Calculated properties

When Cl incorporated on the Se sublattice (site 4 of 5) in Ge7SSe5Te in Cm (1 in 15) is calculated with GGA-PBEsol, the a-axis lattice constant is 6.760 Å, the lattice constant b is 3.969 Å, the unit-cell parameter c is 23.09 Å, the average nearest-neighbor distance at the 6-coordinate dopant site is 2.917 Å and the ΔV_atom/V_atom is 0.035 %. We ran r²SCAN on Hg incorporated on the Al sublattice (site 2 of 2) in defect chalcopyrite zinc aluminum telluride (1 in 10) and found that its a-axis lattice constant is 6.025 Å, its unit-cell parameter c is 12.01 Å, its average nearest-neighbor distance at the 4-coordinate dopant site is 2.817 Å and its ΔV_atom/V_atom is 0.293 %. We ran r²SCAN on P incorporated on the Te sublattice (site 5 of 6) in a sheet of Bi2SbGaTe6 (1 in 12) and found that its a-axis lattice constant is 4.115 Å, its lattice constant b is 7.469 Å, its out-of-plane distance between the outermost atoms is 8.044 Å, its average nearest-neighbor distance at the 3-coordinate dopant site is 2.689 Å and its change in the in-plane area per atom is -3.090 %. We ran HSE on Sb incorporated on the P sublattice (site 2 of 2) in CsSiP2O7F in P21 (1 in 8) and found that its a-axis lattice constant is 4.613 Å, its lattice constant b is 8.094 Å, its unit-cell parameter c is 9.949 Å, its average nearest-neighbor distance at the 4-coordinate dopant site is 1.865 Å and its ΔV_atom/V_atom is 2.870 %. We ran r²SCAN on Co incorporated on the Zn sublattice in Hf4ZnN3 in P63/mmc (1 in 6) and found that its a-axis lattice constant is 3.203 Å, its unit-cell parameter c is 24.16 Å, its average nearest-neighbor distance at the 12-coordinate dopant site is 2.988 Å and its ΔV_atom/V_atom is -0.802 %. We ran r²SCAN on Ag2CuAl4 in Imm2 and found that its a-axis lattice constant is 2.815 Å, its lattice constant b is 3.862 Å, its unit-cell parameter c is 19.96 Å, its D_calc is 5.924 g/cm3, its average nearest-neighbor distance is 2.718 Å and its shortest interatomic distance is 2.651 Å. We ran r²SCAN on RbK3Cu2As2 in Pm and found that its a-axis lattice constant is 6.183 Å, its lattice constant b is 5.910 Å and its unit-cell parameter c is 6.532 Å. When In incorporated on the Si sublattice (site 5 of 7) in 21R-silicon carbide in R3m (3.57% In) is calculated with r²SCAN, the a-axis lattice constant is 3.093 Å, the unit-cell parameter c is 53.30 Å, the average nearest-neighbor distance at the 4-coordinate dopant site is 2.118 Å and the ΔV_atom/V_atom is 1.768 %. We ran r²SCAN on Cu incorporated on the Mn sublattice in Na2MnTiS4 in P2/m (1 in 4) and found that its a-axis lattice constant is 6.444 Å, its lattice constant b is 3.572 Å, its unit-cell parameter c is 6.857 Å, its average nearest-neighbor distance at the 6-coordinate dopant site is 2.517 Å and its ΔV_atom/V_atom is -0.464 %. When Ru incorporated on the Ir sublattice in TiIrCoAl in F-43m (1 in 8) is calculated with r²SCAN, the a-axis lattice constant is 5.984 Å, the average nearest-neighbor distance at the 8-coordinate dopant site is 2.574 Å and the ΔV_atom/V_atom is -0.362 %. When Bi incorporated on the Mo sublattice (next to 6 S) in NbMo3S7Se in Pm (1 in 6) is calculated with r2SCAN+D3(BJ), the a-axis lattice constant is 5.727 Å, the lattice constant b is 3.327 Å, the unit-cell parameter c is 12.33 Å, the average nearest-neighbor distance at the 6-coordinate dopant site is 2.649 Å and the ΔV_atom/V_atom is 5.742 %. We ran r²SCAN on P substituting for As in Zr4SnC2As in P-6m2 (1 in 4) and found that its a-axis lattice constant is 3.431 Å, its unit-cell parameter c is 13.53 Å, its average nearest-neighbor distance at the 6-coordinate dopant site is 2.704 Å and its ΔV_atom/V_atom is -0.472 %. When Pt incorporated on the Hf sublattice (12-fold site) in Hf5Te4 in I4/m (6.67% Pt) is calculated with r²SCAN, the a-axis lattice constant is 10.70 Å, the unit-cell parameter c is 3.767 Å, the average nearest-neighbor distance at the 12-coordinate dopant site is 3.079 Å and the ΔV_atom/V_atom is -0.979 %. When As incorporated on the Cu sublattice (site 2 of 2) in BaCu3O4 in Cmmm (1 in 12) is calculated with r²SCAN, the a-axis lattice constant is 5.498 Å, the lattice constant b is 11.02 Å, the unit-cell parameter c is 3.964 Å, the average nearest-neighbor distance at the 4-coordinate dopant site is 1.921 Å and the ΔV_atom/V_atom is 0.490 %. When Sn incorporated on the As sublattice in Tl2BiAsTe4 in P2/m (1 in 4) is calculated with r²SCAN, the a-axis lattice constant is 7.683 Å, the lattice constant b is 4.431 Å, the unit-cell parameter c is 8.318 Å, the average nearest-neighbor distance at the 6-coordinate dopant site is 3.128 Å and the ΔV_atom/V_atom is 0.625 %. When Al2S3 in I41md is calculated with HSE, the a-axis lattice constant is 6.735 Å, the unit-cell parameter c is 10.61 Å, the D_calc is 2.072 g/cm3, the average nearest-neighbor distance is 2.228 Å and the average distance d_avg from S to the 2 nearest atoms is 2.259 Å. In experiments on Al2S3 (β, P63mc), the density is 2.47 g/cm³.